r²SCAN+U gives MnWO4 [P2/c] (calculated at 300 K) an intragrain lattice thermal conductivity along a for a grain size of 100 nm of 3.8 W/m-K, an intragranular κ_lat along the b axis (grain size 100 nm) of 2.6 W/m-K and a phonon thermal conductivity in the c direction inside one 100 nm grain of 5.8 W/m-K.
r2SCAN meta-GGA predicts that BiInO4 [P2/c] (calculated at 300 K) has an intragrain lattice thermal conductivity along a for a grain size of 100 nm of 7.0 W/m-K, an intragranular κ_lat along the b axis (grain size 100 nm) of 5.4 W/m-K and a phonon thermal conductivity in the c direction inside one 100 nm grain of 7.8 W/m-K.
r2SCAN meta-GGA predicts that Cs2Sn(IO3)6 [R-3] (calculated at 300 K) has an intragrain lattice thermal conductivity along a for a grain size of 100 nm of 0.85 W/m-K, an intragranular κ_lat along the b axis (grain size 100 nm) of 0.85 W/m-K and a phonon thermal conductivity in the c direction inside one 100 nm grain of 0.95 W/m-K.
r2SCAN meta-GGA predicts that orthorhombic LuGaO3 (calculated at 600 K) has an intragrain lattice thermal conductivity along a for a grain size of 100 nm of 2.6 W/m-K, an intragranular κ_lat along the b axis (grain size 100 nm) of 2.7 W/m-K and a phonon thermal conductivity in the c direction inside one 100 nm grain of 2.7 W/m-K.
r2SCAN meta-GGA predicts that CuPdO2 [Pmna] (calculated at 300 K) has an intragrain lattice thermal conductivity along a for a grain size of 100 nm of 23 W/m-K, an intragranular κ_lat along the b axis (grain size 100 nm) of 23 W/m-K and a phonon thermal conductivity in the c direction inside one 100 nm grain of 27 W/m-K.
r²SCAN+rVV10 gives AgIn5Te8 [P-42m] (calculated at 300 K) an intragrain lattice thermal conductivity along a for a grain size of 100 nm of 1.5 W/m-K, an intragranular κ_lat along the b axis (grain size 100 nm) of 1.5 W/m-K and a phonon thermal conductivity in the c direction inside one 100 nm grain of 0.62 W/m-K.
r2SCAN meta-GGA predicts that LaAlO3 [Cmcm] (calculated at 600 K) has an intragrain lattice thermal conductivity along a for a grain size of 100 nm of 1.6 W/m-K, an intragranular κ_lat along the b axis (grain size 100 nm) of 1.7 W/m-K and a phonon thermal conductivity in the c direction inside one 100 nm grain of 2.2 W/m-K.
r2SCAN meta-GGA predicts that MnTa2Se4 [C2/m] (at 600 K) (remark: metallic, and in good metals electrons carry most of the heat; the lattice part leaves out scattering by electrons, so may be too high) has an intragrain lattice thermal conductivity along a for a grain size of 100 nm of 0.86 W/m-K, an intragranular κ_lat along the b axis (grain size 100 nm) of 1.8 W/m-K and a phonon thermal conductivity in the c direction inside one 100 nm grain of 1.4 W/m-K.
r2SCAN meta-GGA predicts that YInTeO6 [P-31c] (calculated at 300 K) has an intragrain lattice thermal conductivity along a for a grain size of 100 nm of 5.7 W/m-K, an intragranular κ_lat along the b axis (grain size 100 nm) of 5.7 W/m-K and a phonon thermal conductivity in the c direction inside one 100 nm grain of 4.5 W/m-K.
r2SCAN meta-GGA gives Gd6MoO12 [R-3] (calculated at 600 K) an intragrain lattice thermal conductivity along a for a grain size of 100 nm of 1.6 W/m-K, an intragranular κ_lat along the b axis (grain size 100 nm) of 1.6 W/m-K and a phonon thermal conductivity in the c direction inside one 100 nm grain of 1.8 W/m-K.
r²SCAN+rVV10 gives Cu2MoSe4 [I-42m] (calculated at 600 K) an intragrain lattice thermal conductivity along a for a grain size of 100 nm of 2.4 W/m-K, an intragranular κ_lat along the b axis (grain size 100 nm) of 2.4 W/m-K and a phonon thermal conductivity in the c direction inside one 100 nm grain of 0.44 W/m-K.
r2SCAN meta-GGA gives SrSnIrO6 [P-31c] (calculated at 600 K) an intragrain lattice thermal conductivity along a for a grain size of 100 nm of 2.6 W/m-K, an intragranular κ_lat along the b axis (grain size 100 nm) of 2.6 W/m-K and a phonon thermal conductivity in the c direction inside one 100 nm grain of 1.4 W/m-K.
r²SCAN+rVV10 gives NaSnN [P6_3mc] (calculated at 600 K) an intragrain lattice thermal conductivity along a for a grain size of 100 nm of 7.4 W/m-K, an intragranular κ_lat along the b axis (grain size 100 nm) of 7.4 W/m-K and a phonon thermal conductivity in the c direction inside one 100 nm grain of 1.3 W/m-K.
r²SCAN+rVV10 gives 2H-LaBr2 [P6_3/mmc] (calculated at 600 K) an intragrain lattice thermal conductivity along a for a grain size of 100 nm of 2.3 W/m-K, an intragranular κ_lat along the b axis (grain size 100 nm) of 2.3 W/m-K and a phonon thermal conductivity in the c direction inside one 100 nm grain of 0.34 W/m-K.
r2SCAN meta-GGA gives LiSr3As2H [Pnma] (calculated at 300 K) an intragrain lattice thermal conductivity along a for a grain size of 100 nm of 1.8 W/m-K, an intragranular κ_lat along the b axis (grain size 100 nm) of 2.4 W/m-K and a phonon thermal conductivity in the c direction inside one 100 nm grain of 1.2 W/m-K.
r2SCAN meta-GGA predicts that IrGeP [Pmn2_1] (calculated at 300 K) has an intragrain lattice thermal conductivity along a for a grain size of 100 nm of 16 W/m-K, an intragranular κ_lat along the b axis (grain size 100 nm) of 12 W/m-K and a phonon thermal conductivity in the c direction inside one 100 nm grain of 13 W/m-K.
r2SCAN meta-GGA gives Mg3MoO6 [R3] (calculated at 600 K) an intragrain lattice thermal conductivity along a for a grain size of 100 nm of 3.0 W/m-K, an intragranular κ_lat along the b axis (grain size 100 nm) of 3.0 W/m-K and a phonon thermal conductivity in the c direction inside one 100 nm grain of 2.6 W/m-K.
r²SCAN+rVV10 predicts that Be2(BO3)(OH)·H2O [P1] (calculated at 300 K) has an intragrain lattice thermal conductivity along a for a grain size of 100 nm of 9.6 W/m-K, an intragranular κ_lat along the b axis (grain size 100 nm) of 8.5 W/m-K and a phonon thermal conductivity in the c direction inside one 100 nm grain of 4.3 W/m-K.
r²SCAN+rVV10 gives CeSI [Pbca] (calculated at 600 K) an intragrain lattice thermal conductivity along a for a grain size of 100 nm of 0.76 W/m-K, an intragranular κ_lat along the b axis (grain size 100 nm) of 0.42 W/m-K and a phonon thermal conductivity in the c direction inside one 100 nm grain of 0.81 W/m-K.
r2SCAN meta-GGA predicts that LiUNbO6 [P2_1/c] (calculated at 300 K) has an intragrain lattice thermal conductivity along a for a grain size of 100 nm of 1.5 W/m-K, an intragranular κ_lat along the b axis (grain size 100 nm) of 3.1 W/m-K and a phonon thermal conductivity in the c direction inside one 100 nm grain of 3.3 W/m-K.
r²SCAN+rVV10 predicts that AcSI [R-3m] (calculated at 600 K) has an intragrain lattice thermal conductivity along a for a grain size of 100 nm of 1.5 W/m-K, an intragranular κ_lat along the b axis (grain size 100 nm) of 1.5 W/m-K and a phonon thermal conductivity in the c direction inside one 100 nm grain of 0.27 W/m-K.
r²SCAN+U gives CoGaCrO4 [P4_122] (calculated at 600 K) an intragrain lattice thermal conductivity along a for a grain size of 100 nm of 5.9 W/m-K, an intragranular κ_lat along the b axis (grain size 100 nm) of 5.9 W/m-K and a phonon thermal conductivity in the c direction inside one 100 nm grain of 6.5 W/m-K.
r2SCAN meta-GGA gives SrSm2Al2O7 [I4/mmm] (calculated at 300 K) an intragrain lattice thermal conductivity along a for a grain size of 100 nm of 5.8 W/m-K, an intragranular κ_lat along the b axis (grain size 100 nm) of 5.8 W/m-K and a phonon thermal conductivity in the c direction inside one 100 nm grain of 3.9 W/m-K.
r2SCAN meta-GGA gives Ba3P3N7 [P2/c] (calculated at 600 K) an intragrain lattice thermal conductivity along a for a grain size of 100 nm of 2.4 W/m-K, an intragranular κ_lat along the b axis (grain size 100 nm) of 1.3 W/m-K and a phonon thermal conductivity in the c direction inside one 100 nm grain of 3.6 W/m-K.